zircon (ZrSiO4), nitrogen–phosphorus defect pair (N_O–P_Si), charge 0, atom: O with 1 P at 1.57 Å and 2 Zr at 2.21 to 2.31 Å, 1.6 Å from the defect; HSE06 ΔSCF on r2SCAN geometries (remark: such values missed their lab check); EB(O 1s) − EB(O 1s, perfect crystal): 0.64 eV
HfO2 on SiO2/Si(110), O atom (bonded to 3 Hf at 2.01 to 2.04 Å; 2.2 Å from the defect's centre; 1.3 Å into the amorphous HfO2 from the SiO2/HfO2 interface nearest the channel's upper face) at an O vacancy (charge 0; 0.6 Å into the amorphous SiO2 from the SiO2/HfO2 interface nearest the channel's upper face) in a stack; r2SCAN ΔSCF on HSE06 geometries (remark: atoms' shifts narrowly missed their lab check; one small model of the interface; includes this model's interface dipole); O 1s core-level shift relative to the mean binding energy inside the defect-free amorphous SiO2 on the channel's upper face: -1.42 eV
amorphous phase of In-Ga-Zn-O with 10:1:1 cation stoichiometry, O atom (neighbours Ga at 1.84 Å (which has 4 O), In at 2.02 Å (6 O), In at 2.10 Å (6 O); 2.98 Å from the defect) at an O vacancy (charge 0; the missing O was bonded to 2 Ga and 1 Zn; nearest metals Ga at 1.5 Å, Ga at 1.7 Å, Zn at 2.1 Å, Ga at 3.2 Å and In at 3.5 Å); HSE06 ΔSCF on r2SCAN geometries (remark: not checked against measurements; a learned potential made the glass; it may ionize in a larger cell); O 1s core-level shift (CLS) from the mean O binding energy in the pristine film: -0.40 eV
amorphous InZnO_x (In/Zn = 2/1), O atom (of a hydroxyl; neighbours In at 2.21 Å (which has 6 O), In at 2.30 Å (5 O), In at 2.37 Å (6 O); H at 0.970 Å; 0.97 Å from the defect) at interstitial H (charge +1; as a hydroxyl; nearest metals In at 2.6 Å, In at 2.6 Å, In at 2.9 Å, In at 3.4 Å and In at 3.5 Å); HSE06 ΔSCF on r2SCAN geometries (remark: a learned potential made the glass; without the cell's charged background, about 0.2 eV higher per unit of positive charge); O 1s core-level shift (CLS) from the mean O binding energy in the pristine film: 1.89 eV
hexagonal La2O3 (space group P-3m1), Y on La's site next to interstitial O, charge +2, on the O site with 4 La at 2.37 to 2.45 Å, atom: O with 1 O at 1.47 Å, 1 Y at 2.33 Å and 3 La at 2.48 to 3.21 Å, part of the defect; HSE06 ΔSCF on r2SCAN geometries (remark: such values missed their lab check); O 1s XPS chemical shift vs. the mean of all oxygen sites in the defect-free crystal: 3.28 eV
amorphous HfO2 with 6.7 OH per nm², O atom (in C6H17HfN2O; bonded to H and Hf; donating an H bond to O) of the adsorbed product of the step O-Hf(NEtMe)3* + H2O → O-Hf(NEtMe)2(OH)* + HNEtMe (earlier: Hf(NEtMe)4 binds at O-H and loses NEtMe as HNEtMe), coverage 0.84 per nm²; HSE06 ΔSCF on r2SCAN+rVV10 geometries (remark: not checked against measurements; one small patch, and a learned potential made the glass; the product may have lower forms); O 1s core-level shift with respect to O bound to 2 H atoms in gaseous H2O: -4.73 eV
nitrided SiO2 on the polar faces of 4H-SiC, O atom (bonded to 2 Si at 1.59 to 1.61 Å with an angle of 138°; 4.2 Å from the defect's centre; 3.0 Å into the amorphous SiO2 from the interface at the Si face (0001) of 4H-SiC) at interstitial H (charge +1; 1.4 Å into the amorphous SiO2 from the interface at the Si face (0001) of 4H-SiC) in a stack; HSE06 ΔSCF (remark: atoms' shifts narrowly missed their lab check; one small model of the interface); O 1s CLS vs. the same atom with the defect absent: 0.41 eV
amorphous In-Ga-Zn oxide (In:Ga:Zn = 2:3:1), O atom (neighbours Ga at 1.94 Å (which has 3 O), Zn at 1.99 Å (4 O), In at 2.12 Å (5 O), In at 2.38 Å (4 O); 2.15 Å from the defect) at an O vacancy holding one H (charge -1; as H on metal; the missing O was bonded to 2 In and 1 Ga; nearest metals In at 1.6 Å, Ga at 2.4 Å, In at 2.4 Å, Ga at 2.8 Å and Zn at 3.1 Å); r2SCAN ΔSCF (remark: not checked against measurements; a learned potential made the glass; metals trap two of the electrons, and in HSE06 such forms are almost never as stable as charge +1; without the cell's charged background, about 0.2 eV higher per unit of positive charge); O 1s core-level shift (CLS) from the mean O binding energy in the pristine film: 0.03 eV
amorphous HfO2 film on amorphous Al2O3, O atom (bonded to 3 Al at 1.74 to 1.88 Å; 2.5 Å from the defect's centre; 2.0 Å into the amorphous Al2O3 from the interface) at an O vacancy (charge +2; 0.1 Å into the amorphous Al2O3 from the interface) in a stack; r2SCAN ΔSCF on HSE06 geometries (remark: atoms' shifts narrowly missed their lab check; one small model of the interface; includes a wider rearrangement of the stack; atoms move off their sites; a lower structure may be missing); O 1s core-level shift with respect to the mean binding energy in the interior of a-Al2O3 without the defect: 0.60 eV
HfO2/SiO2 on Si0.75Ge0.25(001) pseudomorphically strained to Si, added O atom (bonded to 1 H at 0.96 Å and 1 Si at 1.66 Å with an angle of 117°; 0.8 Å into the amorphous SiO2 from the Si0.75Ge0.25/SiO2 interface at the channel's lower face) at a Si dangling bond (backed by two Ge and one Si) with added OH (charge 0; 0.3 Å into the amorphous SiO2 from the Si0.75Ge0.25/SiO2 interface at the channel's lower face) in a stack; PBEsol ΔSCF on HSE06 geometries (remark: atoms' shifts narrowly missed their lab check; one small model of the interface; the alloy is an ordered stand-in); O 1s core-level shift relative to the mean binding energy inside the defect-free amorphous SiO2 on the channel's upper face: -0.27 eV; initial-state part of the O 1s shift relative to the mean line inside the amorphous SiO2 on the channel's upper face without the defect: 0.22 eV; final-state ΔEB of O 1s relative to the mean line in amorphous SiO2 on the channel's upper surface without the defect: -0.49 eV
amorphous phase of In-Ga-Zn-O with 1:1:2 cation stoichiometry, O atom (neighbours Ga at 1.93 Å (which has 4 O), Zn at 1.97 Å (3 O), Zn at 1.99 Å (4 O), Zn at 2.05 Å (4 O); 2.57 Å from the defect) at an O vacancy holding one H (charge +1; as H on metal; the missing O was bonded to 2 In and 2 Zn; nearest metals Zn at 1.7 Å, In at 2.2 Å, In at 2.5 Å, Zn at 2.7 Å and Ga at 3.2 Å); r2SCAN ΔSCF (remark: not checked against measurements; a learned potential made the glass; without the cell's charged background, about 0.2 eV higher per unit of positive charge); O 1s core-level shift (CLS) from the mean O binding energy in the pristine film: 0.97 eV
hydroxylated α-cristobalite SiO2(101) (single silanols, 4.9 OH/nm²), O atom (in a molecule with no bond to the surface; bonded to C; one of 6 alike) of intact adsorbed dicobalt hexacarbonyl tert-butylacetylene, adsorbate coverage of 0.61 per nm²; HSE06 ΔSCF on r2SCAN+rVV10 geometries (remark: not checked against measurements); core-level O 1s binding-energy shift (relative to O bonded to C in gaseous CCTBA): -0.39 eV
amorphous SiO2 film on amorphous InGaZnO4, O atom (bonded to 1 W at 1.81 Å, 1 Ga at 1.91 Å and 1 In at 2.34 Å; bonded to the added W; 6.3 Å into the amorphous InGaZnO4 from the other interface) at W on Ga's site with added H (charge +4; 6.8 Å into the amorphous InGaZnO4 from the interface) in a stack; HSE06 ΔSCF (remark: atoms' shifts narrowly missed their lab check; one small model of the interface; includes a wider rearrangement of the stack; an unsure alignment); O 1s CLS vs. the same atom with the defect absent: 2.06 eV
amorphous phase of In-Ga-Zn-O with 1:1:4 cation stoichiometry, O atom (neighbours Zn at 1.99 Å (which has 4 O), Zn at 2.07 Å (3 O), In at 2.11 Å (5 O), In at 2.22 Å (6 O); 3.22 Å from the defect) at an O vacancy (charge 0; the missing O was bonded to 4 Zn; nearest metals Zn at 1.6 Å, Zn at 1.7 Å, Zn at 1.8 Å, Zn at 1.8 Å and Ga at 3.5 Å); HSE06 ΔSCF on r2SCAN geometries (remark: not checked against measurements; a learned potential made the glass); O 1s core-level shift (CLS) from the mean O binding energy in the pristine film: 0.06 eV
amorphous HfO2 film on amorphous InGaZn4O7, O atom (bonded to 1 Ga at 1.85 Å, 1 Zn at 2.02 Å and 2 In at 2.25 to 2.27 Å; 2.3 Å from the defect's centre; 3.2 Å into the amorphous InGaZn4O7 from the interface) at a Zn vacancy with added H (charge -1; 1.4 Å into the amorphous InGaZn4O7 from the interface) in a stack; r2SCAN ΔSCF on HSE06 geometries (remark: atoms' shifts narrowly missed their lab check; one small model of the interface; includes a wider rearrangement of the stack; the passivant doesn't stay bonded at the defect); O 1s core-level shift with respect to the mean binding energy in the interior of a-InGaZn4O7 without the defect: 0.10 eV
bare zinc-blende ZnS(110), O atom (bonded to S and Zn of the surface; O-surface S 1.65 Å, O-surface Zn 1.99 Å) of reacted O3 (split into 3 × O (on S and Zn)), adsorbate coverage of 0.82 per nm²; r2SCAN ΔSCF on r2SCAN+rVV10 geometries (remark: not checked against measurements; other products may be lower); O 1s core-level shift with respect to O bound to another O in gaseous O3: -5.20 eV; initial-state contribution to the O 1s core-level shift relative to O bonded to O in gas-phase O3: -2.20 eV; O 1s binding-energy shift due to final-state effects (relative to O bonded to O in O3 gas): -3.00 eV
amorphous Al2O3 film on amorphous InGaZnO4, O atom (bonded to 2 Ga at 1.78 to 1.95 Å and 1 Al at 1.94 Å; 3.9 Å from the defect's centre; 0.8 Å into the amorphous InGaZnO4 from the interface) at an O vacancy with added 2 H (charge +2; 1.7 Å into the amorphous InGaZnO4 from the interface) in a stack; PBEsol ΔSCF on HSE06 geometries (remark: atoms' shifts narrowly missed their lab check; one small model of the interface); O 1s core-level shift with respect to the mean binding energy in the interior of a-InGaZnO4 without the defect: 0.58 eV; initial-state contribution to the O 1s core-level shift relative to the mean line position inside defect-free amorphous InGaZnO4: 0.03 eV; ΔBE(O 1s), final-state component, w.r.t. avg. BE inside defect-free a-InGaZnO4: 0.55 eV
amorphous phase of In-Ga-Zn-O with 2:1:2 cation stoichiometry, O atom (neighbours Ga at 1.90 Å (which has 4 O), Zn at 2.07 Å (5 O), In at 2.08 Å (4 O), Zn at 2.08 Å (3 O); 2.57 Å from the defect) at interstitial H (charge -1; as H on metal; nearest metals Zn at 1.6 Å, In at 2.1 Å, In at 2.6 Å, In at 3.0 Å and In at 3.4 Å); r2SCAN ΔSCF (remark: not checked against measurements; a learned potential made the glass; usually not the lowest form at this charge; without the cell's charged background, about 0.2 eV higher per unit of positive charge); O 1s core-level shift (CLS) from the mean O binding energy in the pristine film: -0.04 eV
amorphous ZrO2 on amorphous Al2O3, O atom (bonded to 3 Al at 1.75 to 1.96 Å; 4.3 Å from the defect's centre; 4.7 Å into the amorphous Al2O3 from the interface) at an O vacancy (charge +2; 3.0 Å into the amorphous Al2O3 from the interface) in a stack; r2SCAN ΔSCF on HSE06 geometries (remark: atoms' shifts narrowly missed their lab check; one small model of the interface; includes a wider rearrangement of the stack; includes this model's interface dipole); O 1s core-level shift with respect to the mean binding energy in the interior of a-ZrO2 without the defect: 1.41 eV
amorphous Al2O3 between Mo(110) electrodes with 6.2 more O per nm², O atom (bonded to 2 Al at 1.70 to 1.72 Å with an angle of 142°; 3.1 Å from the defect's centre; 2.7 Å into the amorphous Al2O3 from the electrode's outer plane) at Si on Mo's site (0.3 Å into the electrode from the electrode's outer plane) in a stack; r2SCAN ΔSCF (remark: atoms' shifts narrowly missed their lab check; one small model of the interface; the stack has a lower, rebuilt form; the shift's zero is unsure by a few tenths of an eV); O 1s binding energy shift with respect to the average in defect-free amorphous Al2O3 at 3–5.5 Å from the metal: -1.70 eV
hydroxylated wurtzite ZnO(0001) surface with 5.6 OH per nm² in bridge sites, O atom (bonded to C; 4.7 Å above the adsorbate-free surface's top heavy atom) of intact adsorbed Mo(CO)6, adsorbate coverage of 0.92 per nm²; PBEsol ΔSCF on r2SCAN+rVV10 geometries (remark: not checked against measurements; the slab has an unscreened polarization field; a bond of the surface opens); ΔEB(O 1s) vs. O bonded to C in gas-phase molybdenum hexacarbonyl: -3.98 eV
amorphous HfO2 film on amorphous SiO2, O atom (bonded to 1 Si at 1.61 Å and 2 Hf at 2.16 to 2.22 Å; 3.9 Å from the defect's centre; 1.0 Å into the amorphous HfO2 from the interface) at an O vacancy with added H (charge -1; 1.5 Å into the amorphous HfO2 from the interface) in a stack; r2SCAN ΔSCF on HSE06 geometries (remark: atoms' shifts narrowly missed their lab check; one small model of the interface); O 1s CLS vs. the same atom with the defect absent: -0.21 eV
amorphous InGaO_x (In/Ga = 1/2), O atom (neighbours Ga at 1.84 Å (which has 4 O), Ga at 1.91 Å (4 O), Ga at 1.94 Å (3 O); 2.43 Å from the defect) at an O vacancy (charge 0; the missing O was bonded to 2 In and 1 Ga; nearest metals Ga at 1.4 Å, In at 2.1 Å, In at 2.5 Å, Ga at 2.9 Å and Ga at 3.3 Å); HSE06 ΔSCF on r2SCAN geometries (remark: not checked against measurements; a learned potential made the glass); O 1s core-level shift (CLS) from the mean O binding energy in the pristine film: 0.35 eV
(111) facet of Y2O3 in the bixbyite structure, hydroxylated to 3.1 bridging OH per nm², O atom (in C5H7O2; bonded to C, and to 2 Y of the surface) of reacted acetylacetone (enol) (split into C5H7O2 (on Y) and H (on O)), adsorbate coverage of 0.52 per nm²; r2SCAN ΔSCF on r2SCAN+rVV10 geometries (remark: not checked against measurements; other products may be lower); core-level shift (CLS) of O 1s with respect to O bound to C in the free acetylacetone molecule: -1.46 eV; initial-state part of the O 1s shift (relative to O bonded to C in gaseous Hacac): -0.13 eV; final-state (screening) contribution to the O 1s core-level binding-energy shift relative to O bonded to C in gaseous Hacac: -1.33 eV